First-principles data

With PET-OMAD-S (machine-learned potential), we obtain for monoclinic In4AlPAs4 (No. 8) an elastic Debye temperature of 256.1 K.
With PBEsol, we obtain for monoclinic Pb2SiSe4 (No. 14) (remark: doubtful) a hole mass (harmonic mean over directions) of 0.510 m_e.